Hf2Ge (I4/mcm, No. 140), Mn-on-Ge substitution (MnGe), 1 out of 8 / DFT-PBEsol / near-Fermi-level density of states (DOS, window half-width ≈ 0.4 eV) 0.745 states/eV per atom / spin polarization ratio near the Fermi energy -2.17 % / net spin magnetic moment per cell 1.154 μB / maximum atom-resolved spin moment 0.972 μB
Ca3W2N6 (I4/mmm, No. 139), (101) surface plane, 3.8 Å thick / DFT-HSE06 / theoretical E_g (direct) 3.160 eV
W3MoS7Se (Pm) / r2SCAN+rVV10 / theoretical electronic band gap 1.03 eV
Ta5CrC6 (P-1, No. 2) / PBEsol+DMFT / largest long-lived d-shell local moment in the paramagnetic state 1.374 μB / maximum equal-time d-shell moment 2.297 μB
TaMo5 (P-3m1, No. 164), (11-20) surface plane, 8.9 Å thick / BEEF-vdW (remark: doubtful) / near-Fermi-level density of states (DOS, window half-width ≈ 0.2 eV) 0.787 states/eV per atom
TaTe4I (P-1), sheet, 1 layer / PET-OMat-S+D3(BJ) (machine-learned potential) / cleavage energy E_cl 0.38 J/m^2
Ra2LuMoO6 (Fm-3m, No. 225), neutral Lu-on-Ra antisite (LuRa), 40-atom simulation cell / DFT-r2SCAN / avg. 1NN radial relaxation around the defect (+ outward, − inward) -0.141 angstrom / maximum atomic displacement in the host lattice 0.143 angstrom
HfSeTe (Pm, No. 6), 2D sheet, 1L nanosheet / r2SCAN+D3(BJ) / work function Φ 4.92 eV
α-germanium, substitutional Mo (MoGe), 1 out of 54 / GW (G0W0 from r2SCAN) (remark: doubtful: the step to a band edge, which was taken from another method's bands, may not hold here) / theoretical width of the largest electronic gap close to E_F 0.588 eV / theoretical E_gap (HOMO-LUMO) 0.588 eV
HfZr4Nb2N7 (Cm, No. 8), neutral Zr-site vacancy (VZr) (site 4 of 4), 42-atom simulation cell / DFT-PBEsol / near-Fermi-level density of states (DOS, window half-width ≈ 0.4 eV) 0.325 states/eV per atom
TiNbRu2 (P4/mmm, No. 123) / PET-OMAD-S (machine-learned potential) / shear modulus (VRH average) 74.93 GPa / VRH-averaged elastic modulus E 202.2 GPa / c11 331.0 GPa / c12 140.7 GPa / c13 189.8 GPa / c33 314.0 GPa
Al2AsBi (I-42d, No. 122), (110) surface plane, 10.6 Å thick / DFT (LDA) / γ_surf 0.71 J/m^2
tetragonal STO (I4/mcm, No. 140), Zn-on-Ti substitution (ZnTi), 1 out of 8 / DD-PBE0 (remark: doubtful) / net spin magnetic moment per cell 0.500 μB / maximum atom-resolved spin moment 0.040 μB
ordered Ge2.5Si4.5C (Pmm2, No. 25), neutral Ge-site vacancy (VGe) (next to 2 C and 2 Si), 32-atom simulation cell / DFT-HSE06 / near-Fermi-level density of states (DOS, window half-width ≈ 0.4 eV) 0.093 states/eV per atom
Li2MgTiO4 (I-4m2) / rigid-ion Morse (force field) (remark: without LO-TO splitting) / top zone-centre optical mode 706 cm⁻¹
Al2BP2As (P3m1, No. 156), Sb-on-As substitution (SbAs) (next to 4 Al), 1 out of 8 / SCAN+rVV10 (remark: doubtful: it includes the strain energy of another functional's geometry) / substitution energy 1.82 eV